Computed values

When cubic In₃Si₂₃ (No. 223) is calculated with r2SCAN, the principal plasma energy ratio ħω_p,mid/ħω_p,max is 1, the solar-weighted absorptance of a planar surface is 55 %, the luminous transmittance in daylight (200 nm film) is 0.00 %, the −Re(ε)/Im(ε) at a wavelength of 555 nm is 0.00, the power reflection coefficient at 555 nm is 49 % and the difference in %R between polarizations (λ = 555 nm) is 0 points.